Calculated properties

1. amorphous phase of In-Ga-Zn-O with 5:1:6 cation stoichiometry, O atom (bonded to 2 In and 2 Zn at 1.92 to 2.40 Å), defect-free, melt-quenched sample 7: r2SCAN (remark: such values missed their lab check; a learned potential made the glass) nuclear quadrupole coupling constant C_Q of ¹⁷O 4.71 MHz, quadrupolar asymmetry parameter ηQ 0.37
2. gaseous RuCl(NH2), name: amidochlororuthenium: binary-encounter-Bethe (BEB) theory on Hartree-Fock orbitals with an ωB97M-V threshold (remark: not checked against measurements; its ionization threshold is unsure) Maxwellian electron-impact ionization rate coefficient at Te = 2 eV 3e-16 m³/s, Maxwellian electron-impact ionization rate coefficient at Te = 3 eV 2.4e-15 m³/s
3. SiH3(NMe2) adsorbed on bare Si(111), with adatoms and rest atoms (2×2), adsorbed as the whole molecule, 0.65 per square nanometre: HSE06-D3//r2SCAN+rVV10 (remark: the same calculation in r2SCAN+rVV10 missed its lab check; at best metastable, as a reacted form is lower in r2SCAN+rVV10) electronic adsorption energy ΔE_ads, exothermic negative -1.43 eV
4. InP, Sb_In, total magnetic moment 1 μB for q = +1 and 0 μB for q = 0: HSE06 (remark: such barriers missed their lab check, and real ones can be far lower) Eb,n (classical, CC diagram, q = +1 before capture) 0.00 eV, Marcus-theory energy barrier to electron capture, initial charge +1 0.00 eV, classical h⁺ capture barrier (CCD curve crossing, q_initial = 0) 1.57 eV, Marcus-theory energy barrier to hole capture, initial charge 0 1.24 eV